Computed values

Task: estimate the rev-vdW-DF2 result for atomic O on the TiN(100) surface (1.4 O atoms/nm², most stable site).
Answer: lowest of the three vibrational frequencies of O (host atoms fixed) 160 cm-1, vibrational wavenumber of O in the frozen host (intermediate mode of three) 171 cm-1 and ν$_{max}$(O) (highest of 3 modes, fixed host) 837 cm-1

Q: What does rev-vdW-DF2 give for an interstitial O atom beneath the Pd(111) surface (9 O adatoms per cell (15.1 nm⁻²), the most weakly bound one moved to its preferred site between 2.15 and 4.3 Å deep while the rest remain adsorbed) (remark: metastable, as a structure with a displaced host atom lies over 1 eV lower)?
A: The lowest of the three vibrational frequencies of O (host atoms fixed) is 514 cm-1, the vibrational wavenumber of O in the frozen host (intermediate mode of three) is 518 cm-1 and the ν$_{max}$(O) (highest of 3 modes, fixed host) is 537 cm-1.